| compound | space group | theory | ΔHf [eV/atom] |
|---|---|---|---|
| PtSrBa2 | Cmmm, #65 | r²SCAN+rVV10 | -0.49 |
| C14H14ClNO5 | P21 | r²SCAN+rVV10 | -0.26 |
| Al3ZnSr3 | C2/m, #12 | r2SCAN | -0.23 |
| GaDy4SbS9 | Aea2, #41 | r2SCAN | -1.81 |